1. RuFe2ZnC [P4/mmm, no. 123]: BLYP volume 12.2 Å³/atom
2. Ru5Rh3 [Im-3m, no. 229]: HSE06 theoretical band gap 0.00 eV